Simulation summary

Formula  System  Theory  Remark  Charged-state formation energy (q = 0) [eV]
substitutional N at the O site in amorphous InGaZnO₄ quenched at 3 K/ps  where the host O had bonds of 1.99 Å to Zn and 2.03 and 2.05 Å to In, Fermi level at the bottom of the conduction band, with respect to 1/2 N₂ and 1/2 O₂  HISS  a learned potential made the glass; not checked against measurements, and a related check on crystals missed; a single hole may be bound too weakly; one site in one model  4.73